Task: estimate the RPBE result for C diffusion along the (10-12)[1-210] symmetric tilt grain boundary in hcp Ru (remark: the same calculation in r2SCAN missed its lab check).
Answer: segregation energy referenced to the solute's lowest-energy site in bulk Ru (negative values favor segregation) -0.70 eV